First-principles data

DFT-LDA predicts that the (110) surface of Li2GaPTe (P4/mmm) (7.6 Å film) has a computed E_g of 0.00 eV.
DFT (PBE) predicts that trigonal Li2F (P-3m1) has a near-Fermi-level density of states (DOS, window half-width ≈ 0.2 eV) of 0.136 states/eV per atom.
r2SCAN meta-GGA predicts that a neutral Hf interstitial in Hf3Ge2 (P4/mbm) (40-atom cell) has a maximum host-atom displacement of 0.740 Å.
DFT (PBEsol) predicts that a two-dimensional structure of AsI3 (arsenic triiodide) has a computed largest energy gap near the Fermi level of 2.238 eV and a computed electronic gap between occupied and empty levels of 2.238 eV.